First-principles data

We ran HSE06 on r²SCAN+rVV10 geometries on layered hexagonal (held flat) GaN with Zn on 8.33% of the cation sites and Nb on 4.17% of the cation sites (stress-free, one quasi-random Ga42Zn4Nb2N48 cell) (remark: this method missed its lab check) and found that its theoretical band-gap energy (counting any defect levels) is 2.62 eV.
We ran DFT-HSE06 on the P21/c monoclinic phase of HfO$_2$ with La dopants on 3.12% of cation sites and Ta co-dopants on 3.12% (stress-free, one quasi-random Hf30LaTaO64 cell) (remark: not checked against measurements) and found that its theoretical band-gap energy (counting any defect levels) is 5.24 eV.
When antipolar orthorhombic (Pbca) ZrO2 with Ti on 3.12% of the cation sites (stress-free, one quasi-random Zr31TiO64 cell) is calculated with r²SCAN+rVV10 (remark: not checked against measurements), the theoretical band-gap energy (counting any defect levels) is 3.48 eV.
We ran r²SCAN+rVV10 on polar orthorhombic ZrO$_2$ whose cation sites are 3.12% Al and 3.12% Sc, with 1.56% of the O sites vacant to compensate (stress-free, one quasi-random Zr30AlScO63 cell) (remark: not checked against measurements) and found that its theoretical band-gap energy (counting any defect levels) is 3.98 eV.
When the 180° domain boundary on (31$\bar{4}$0) in wurtzite ZnO (an IDB* with a kink every 3½ cells, whose step moves those kinks, at -4% biaxial strain across the polar axis) is calculated with HSE06 on r²SCAN+rVV10 geometries (remark: not checked against measurements; small changes of the gap are unreliable), the theoretical band-gap energy (of a single domain, on the supercell's k-mesh) is 2.48 eV, the theoretical band-gap energy (with the walls, on the supercell's k-mesh) is 2.49 eV, the upward shift of the valence band top from its single-domain position is 0.04 eV and the conduction band minimum relative to that of a single domain is 0.06 eV.
When lanthanum- and fluorine-doped TiO$_2$ anatase (1 La in place of titanium and 1 F in place of oxygen in 16 formula units) (lowest arrangement found, stress-free, space group Pm) is calculated with DD-PBE0 on r²SCAN+rVV10 geometries (remark: not checked against measurements), the theoretical band-gap energy is 3.45 eV.
We ran DFT (LDA) on (Sc, H) co-doped anatase TiO$_2$ (1 Sc_Ti + 1 H_i in 8 f.u.) (lowest arrangement found, stress-free, space group Cm) (remark: not checked against measurements) and found that its theoretical band-gap energy is 2.16 eV.
We ran HSE06 on r²SCAN+rVV10 geometries on polar orthorhombic (Pca21) HfO$_2$ with Sc on 12.5% of the cation sites and compensating vacancies on 3.12% of the O sites (stress-free, one quasi-random Hf28Sc4O62 cell, lowest unconstrained path found for polarization reversal in 32 formula units) and found that its theoretical band-gap energy (at the transition state) is 5.92 eV.
We ran HSE06 on r²SCAN+rVV10 geometries on polar orthorhombic (Pca21) Hf$_{0.5}$Zr$_{0.5}$O$_2$ with Mg on 3.12% of the cation sites and compensating vacancies on 1.56% of the O sites ((001) film at 0% biaxial strain, one quasi-random Zr16Hf15MgO63 cell, uniform polarization reversal with the polar and spacer layers swapping roles) and found that its theoretical band-gap energy (at the transition state) is 5.61 eV.
When wurtzite AlN co-doped with Zn (8.33% of cation sites) and Hf (8.33% of cation sites) ((0001) film at +3% biaxial strain, one quasi-random Al40Zn4Hf4N48 cell) is calculated with HSE06 on r²SCAN+rVV10 geometries (remark: this method missed its lab check), the theoretical band-gap energy (counting any defect levels) is 3.67 eV.
When Pbca-Hf$_{0.5}$Zr$_{0.5}$O$_2$ (antipolar orthorhombic polymorph) (clamped to the polar phase's (111) plane at +2% biaxial strain, in its own lowest orientation, one quasi-random Hf16Zr16O64 cell) is calculated with r²SCAN+rVV10 (remark: not checked against measurements), the theoretical band-gap energy is 4.37 eV.
We ran r²SCAN+rVV10 on polar orthorhombic (Pca21) HfO$_2$ with Ti on 6.25% of the cation sites ((111) film at -1% biaxial strain, one quasi-random Hf30Ti2O64 cell) (remark: not checked against measurements) and found that its theoretical band-gap energy (counting any defect levels) is 3.41 eV.